Computed values

Calculations on NdIr3 [R-3m] with r2SCAN yield a mean Bader charge on neodymium atoms of 1.64 e and a mean Bader charge on iridium atoms of -0.55 e.
With r2SCAN+rVV10, we obtain for Y2AuSb4 [P-4m2] a mean Bader charge on yttrium atoms of 1.70 e, a mean Bader charge on gold atoms of -1.04 e and a mean Bader charge on antimony atoms of -0.59 e.
Calculations on C<sub>6</sub>H<sub>5</sub>ClN<sub>2</sub>O<sub>2</sub> [P-1] with HSE06 yield a theoretical E<sub>g</sub>^dir of 2.77 eV and a theoretical fundamental gap including spin–orbit effects of 2.77 eV.
Calculations on Ga<sub>4</sub>RhZr [Cmcm] with r2SCAN yield a PDOS(E<sub>F</sub>) of zirconium 4d orbitals per eV per atom of Zr of 0.75, a PDOS(E<sub>F</sub>) of rhodium 4d orbitals per eV per atom of Rh of 0.32, a PDOS(E<sub>F</sub>) of gallium 4s orbitals per eV per atom of Ga of 0.035 and a PDOS(E<sub>F</sub>) of gallium 4p orbitals per eV per atom of Ga of 0.18.